Simulation summary

1. amorphous In-Ga-Zn oxide (In:Ga:Zn = 4:2:3), O atom (neighbours Zn at 1.90 Å (which has 4 O), Zn at 1.92 Å (4 O), Zn at 2.00 Å (4 O), Zn at 2.01 Å (5 O)), defect-free, quenched sample 1, 1 eV broadening, energy scale calibrated to ZnO's measured peak: r2SCAN with a full core hole (remark: not checked against measurements; a learned potential made the glass) peak cross-section of the O K-edge absorption (1st of 3 peaks) 1.14 Mb, peak cross-section of the O K-edge absorption (2nd of 3 peaks) 1.08 Mb, peak cross-section of the O K-edge absorption (3rd of 3 peaks) 0.52 Mb
2. amorphous In-Ga-Zn oxide (In:Ga:Zn = 1:3:2), O atom (neighbours Ga at 1.89 Å (which has 4 O), Zn at 1.97 Å (4 O), Ga at 2.01 Å (5 O), In at 2.23 Å (5 O); 3.13 Å from the defect) at an O vacancy (charge +2; the missing O was bonded to 2 In and 1 Zn; nearest metals In at 2.2 Å, In at 2.5 Å, Zn at 2.7 Å, Ga at 3.4 Å and Ga at 3.5 Å), 1 eV broadening, energy scale calibrated to ZnO's measured peak: r2SCAN with a full core hole (remark: not checked against measurements; a learned potential made the glass; includes a lasting rearrangement of the glass) peak cross-section of the O K-edge absorption (1st of 2 peaks) 1.15 Mb, peak cross-section of the O K-edge absorption (2nd of 2 peaks) 0.68 Mb
3. a-InGaZnO (In:Ga:Zn = 2:1:2), O atom (neighbours In at 2.02 Å (which has 4 O), In at 2.08 Å (6 O), Zn at 2.14 Å (5 O)), pristine, quenched model 2, 1 eV broadening, energies calibrated against the measured ZnO peak: r2SCAN with half a core hole (remark: not checked against measurements; a learned potential made the glass) peak cross-section of the O K-edge absorption (1st of 4 peaks) 0.78 Mb, peak cross-section of the O K-edge absorption (2nd of 4 peaks) 0.72 Mb, peak cross-section of the O K-edge absorption (3rd of 4 peaks) 0.93 Mb, peak cross-section of the O K-edge absorption (4th of 4 peaks) 0.49 Mb
4. a-InGaZnO4 (cooling rate 3 K/ps), O atom (neighbours Zn at 1.88 Å (which has 4 O), Ga at 1.91 Å (5 O), In at 2.09 Å (6 O)), pristine, quenched model 3, 1 eV broadening, energies calibrated against the measured ZnO peak: r2SCAN with a full core hole (remark: not checked against measurements; a learned potential made the glass) peak cross-section of the O K-edge absorption (1st of 2 peaks) 0.89 Mb, peak cross-section of the O K-edge absorption (2nd of 2 peaks) 1.08 Mb
5. amorphous In-Zn oxide (In:Zn = 1:3), O atom (neighbours Zn at 1.88 Å (which has 4 O), Zn at 1.91 Å (4 O), Zn at 1.96 Å (4 O)), defect-free, quenched sample 1, 1 eV broadening, energy scale calibrated to ZnO's measured peak: LAK with a full core hole on r2SCAN geometries (remark: not checked against measurements; a learned potential made the glass) peak cross-section of the O K-edge absorption (1st of 2 peaks) 1.04 Mb, peak cross-section of the O K-edge absorption (2nd of 2 peaks) 0.65 Mb
6. amorphous Ga2O3, O atom (neighbours Ga at 1.81 Å (which has 5 O), Ga at 1.84 Å (4 O), Ga at 1.88 Å (5 O)), pristine, quenched model 1, 1 eV broadening, energies calibrated against the measured ZnO peak: r2SCAN with half a core hole (remark: not checked against measurements; a learned potential made the glass) peak cross-section of the O K-edge absorption (1st of 2 peaks) 0.71 Mb, peak cross-section of the O K-edge absorption (2nd of 2 peaks) 1.69 Mb
7. amorphous In-Ga-O with In:Ga = 1:1, O atom (neighbours Ga at 1.86 Å (which has 5 O), Ga at 1.88 Å (6 O), In at 2.07 Å (4 O); 3.52 Å from the defect) at an O vacancy (charge 0; the missing O was bonded to 1 In and 3 Ga; nearest metals In at 1.5 Å, Ga at 1.6 Å, Ga at 2.7 Å, Ga at 2.7 Å and Ga at 3.1 Å), broadening = 1 eV, energy calibrated to expt. ZnO peak: LAK with a full core hole on r2SCAN geometries (remark: not checked against measurements; a learned potential made the glass; includes a lasting rearrangement of the glass) peak cross-section of the O K-edge absorption (1st of 4 peaks) 0.90 Mb, peak cross-section of the O K-edge absorption (2nd of 4 peaks) 0.88 Mb, peak cross-section of the O K-edge absorption (3rd of 4 peaks) 0.72 Mb, peak cross-section of the O K-edge absorption (4th of 4 peaks) 0.66 Mb
8. amorphous In-Ga-Zn oxide (In:Ga:Zn = 1:1:4), mean spectrum of 8 random O atoms, defect-free, quenched sample 1, 1 eV broadening, energy scale calibrated to ZnO's measured peak: r2SCAN with half a core hole (remark: not checked against measurements; a learned potential made the glass) peak cross-section of the O K-edge absorption (the only peak) 0.99 Mb
9. amorphous In-Ga-O with In:Ga = 3:1, O atom (neighbours Ga at 1.89 Å (which has 5 O), In at 2.16 Å (5 O), In at 2.22 Å (6 O), In at 2.25 Å (5 O); 3.89 Å from the defect) at an O vacancy (charge +2; the missing O was bonded to 1 In and 2 Ga; nearest metals Ga at 2.1 Å, In at 2.3 Å, Ga at 2.8 Å, In at 3.4 Å and Ga at 3.4 Å), broadening = 1 eV, energy calibrated to expt. ZnO peak: LAK with a full core hole on r2SCAN geometries (remark: not checked against measurements; a learned potential made the glass; includes a lasting rearrangement of the glass) peak cross-section of the O K-edge absorption (1st of 3 peaks) 0.97 Mb, peak cross-section of the O K-edge absorption (2nd of 3 peaks) 0.78 Mb, peak cross-section of the O K-edge absorption (3rd of 3 peaks) 0.76 Mb
10. a-InGaZnO (In:Ga:Zn = 5:1:3), O atom (neighbours Ga at 1.82 Å (which has 4 O), Zn at 1.95 Å (5 O), Zn at 2.00 Å (4 O)), pristine, quenched model 4, 1 eV broadening, energies calibrated against the measured ZnO peak: LAK with a full core hole on r2SCAN geometries (remark: not checked against measurements; a learned potential made the glass) peak cross-section of the O K-edge absorption (1st of 3 peaks) 0.81 Mb, peak cross-section of the O K-edge absorption (2nd of 3 peaks) 1.04 Mb, peak cross-section of the O K-edge absorption (3rd of 3 peaks) 0.44 Mb
11. a-InGaZnO (In:Ga:Zn = 10:1:1), O atom (neighbours In at 2.11 Å (which has 6 O), In at 2.12 Å (6 O), In at 2.14 Å (5 O), In at 2.32 Å (6 O); 3.54 Å from the defect) at an O vacancy (charge +2; the missing O was bonded to 3 In; nearest metals In at 1.9 Å, In at 2.2 Å, In at 2.6 Å, In at 3.5 Å and In at 3.7 Å), broadening = 1 eV, energy calibrated to expt. ZnO peak: LAK with a full core hole on r2SCAN geometries (remark: not checked against measurements; a learned potential made the glass; the structure isn't a minimum in HSE06; includes a lasting rearrangement of the glass) peak cross-section of the O K-edge absorption (1st of 2 peaks) 1.18 Mb, peak cross-section of the O K-edge absorption (2nd of 2 peaks) 0.89 Mb
12. amorphous In-Zn oxide (In:Zn = 1:1), O atom (neighbours Zn at 1.92 Å (which has 4 O), In at 2.15 Å (6 O), In at 2.18 Å (6 O), In at 2.26 Å (6 O)), defect-free, quenched sample 4, 1 eV broadening, energy scale calibrated to ZnO's measured peak: r2SCAN with half a core hole (remark: not checked against measurements; a learned potential made the glass) peak cross-section of the O K-edge absorption (1st of 3 peaks) 1.05 Mb, peak cross-section of the O K-edge absorption (2nd of 3 peaks) 0.80 Mb, peak cross-section of the O K-edge absorption (3rd of 3 peaks) 0.77 Mb
13. amorphous In-Ga-Zn oxide (In:Ga:Zn = 1:3:6), O atom (of a hydroxyl; neighbours Zn at 2.04 Å (which has 5 O), Zn at 2.09 Å (4 O), In at 2.15 Å (6 O); H at 1.028 Å; 1.03 Å from the defect) at interstitial H (charge +1; as a hydroxyl; nearest metals Zn at 2.5 Å, Zn at 2.7 Å, In at 2.7 Å, Zn at 2.7 Å and Ga at 2.8 Å), 1 eV broadening, energy scale calibrated to ZnO's measured peak: r2SCAN with half a core hole (remark: not checked against measurements; a learned potential made the glass; includes a lasting rearrangement of the glass) peak cross-section of the O K-edge absorption (1st of 2 peaks) 1.31 Mb, peak cross-section of the O K-edge absorption (2nd of 2 peaks) 1.42 Mb
14. a-InGaZnO (In:Ga:Zn = 5:1:6), O atom (neighbours Zn at 1.98 Å (which has 4 O), In at 2.07 Å (4 O), Zn at 2.09 Å (4 O), Zn at 2.13 Å (4 O); 2.54 Å from the defect) at an O vacancy (charge +2; the missing O was bonded to 2 In and 2 Zn; nearest metals In at 2.5 Å, Zn at 2.6 Å, Zn at 2.6 Å, Zn at 2.6 Å and In at 2.7 Å), broadening = 1 eV, energy calibrated to expt. ZnO peak: LAK with a full core hole on r2SCAN geometries (remark: not checked against measurements; a learned potential made the glass) peak cross-section of the O K-edge absorption (1st of 5 peaks) 0.96 Mb, peak cross-section of the O K-edge absorption (2nd of 5 peaks) 0.88 Mb, peak cross-section of the O K-edge absorption (3rd of 5 peaks) 0.63 Mb, peak cross-section of the O K-edge absorption (4th of 5 peaks) 0.52 Mb, peak cross-section of the O K-edge absorption (5th of 5 peaks) 0.56 Mb
15. a-InGaZnO (In:Ga:Zn = 2:1:1), O atom (neighbours Zn at 1.96 Å (which has 4 O), Zn at 1.99 Å (4 O), In at 2.15 Å (6 O), In at 2.16 Å (6 O)), sample from quench run 4, no defects, structurally rearranged to lower energy, line broadening of 1 eV, absolute energy scale set by the measured peak of ZnO: r2SCAN with a full core hole (remark: not checked against measurements; a learned potential made the glass) peak cross-section of the O K-edge absorption (1st of 4 peaks) 0.93 Mb, peak cross-section of the O K-edge absorption (2nd of 4 peaks) 0.93 Mb, peak cross-section of the O K-edge absorption (3rd of 4 peaks) 0.82 Mb, peak cross-section of the O K-edge absorption (4th of 4 peaks) 0.33 Mb
16. a-InGaZnO (In:Ga:Zn = 1:1:2), O atom (neighbours Ga at 1.82 Å (which has 4 O), Zn at 1.89 Å (3 O), In at 2.11 Å (6 O)), pristine, quenched model 4, 1 eV broadening, energies calibrated against the measured ZnO peak: LAK with a full core hole on r2SCAN geometries (remark: not checked against measurements; a learned potential made the glass) peak cross-section of the O K-edge absorption (1st of 3 peaks) 0.85 Mb, peak cross-section of the O K-edge absorption (2nd of 3 peaks) 0.68 Mb, peak cross-section of the O K-edge absorption (3rd of 3 peaks) 0.77 Mb